According to r2SCAN+rVV10, K2NaAgSe2 in Ibam, #72 has a formation energy from the elements of -1.05 eV per atom.

According to DFT (r2SCAN), ZrTa2Sn in Cmcm, #63 has a formation energy from the elements of -0.27 eV per atom.

At the r2SCAN+rVV10 level, Ca2BiSb in R3m, #160 shows a formation energy from the elements of -0.94 eV per atom.

At the DFT (r2SCAN) level, SrMgZn10 in Pmmm, #47 shows a formation energy from the elements of -0.13 eV per atom.

According to DFT (r2SCAN), ScNi9In2 in R-3m, #166 has a formation energy from the elements of -0.17 eV per atom.

At the r2SCAN+rVV10 level, C11H15N3O5 in P-1 shows a formation energy from the elements of -0.38 eV per atom.

According to DFT (r2SCAN), Hf2TiNbN in P4/mmm, #123 has a formation energy from the elements of -0.79 eV per atom.

According to r2SCAN+rVV10, RbFePuS3 in P21/m, #11 has a formation energy from the elements of -1.47 eV per atom.

According to DFT (r2SCAN), ScRu6Al5 in Immm, #71 has a formation energy from the elements of -0.68 eV per atom.

According to DFT (r2SCAN), Ti5Mn4In in P4/mmm, #123 has a formation energy from the elements of -0.15 eV per atom.

According to r2SCAN+U+rVV10, Cs3Ni2Cl8 in C2 has a formation energy from the elements of -1.48 eV per atom.

At the DFT (r2SCAN) level, Li3Bi2PuSe6 in C2/m, #12 shows a formation energy from the elements of -1.13 eV per atom.

At the r2SCAN+rVV10 level, KLi2SbI6 in R-3, #148 shows a formation energy from the elements of -1.01 eV per atom.

At the DFT (r2SCAN) level, Bi6HgO4(AsO4)4 in P-1, #2 shows a formation energy from the elements of -1.36 eV per atom.

At the r2SCAN+U level, Cr5O8 in C2/m, #12 shows a formation energy from the elements of -2.23 eV per atom.

At the DFT (r2SCAN) level, Fe5Co3 in Im-3m, #229 shows a formation energy from the elements of -0.18 eV per atom.

According to r2SCAN+rVV10, YH2Br in R-3m, #166 has a formation energy from the elements of -1.26 eV per atom.

According to DFT (r2SCAN), MgTa5C6 in C2/m has a formation energy from the elements of -0.58 eV per atom.

According to DFT (r2SCAN), Ti2PdN in Cmcm, #63 has a formation energy from the elements of -1.27 eV per atom.

According to r2SCAN+rVV10, Cs3ErY2Te6 in C2/m has a formation energy from the elements of -1.66 eV per atom.

At the DFT (r2SCAN) level, Ba3Ga2Al4 in C2/m, #12 shows a formation energy from the elements of -0.36 eV per atom.

At the r2SCAN+rVV10 level, InPSe2S2 in C2, #5 shows a formation energy from the elements of -0.42 eV per atom.

At the r2SCAN+rVV10 level, K2MnGeTe4 in I-42m, #121 shows a formation energy from the elements of -0.73 eV per atom.

According to DFT (r2SCAN), RbNdCr2O8 in P-3m1, #164 has a formation energy from the elements of -2.36 eV per atom.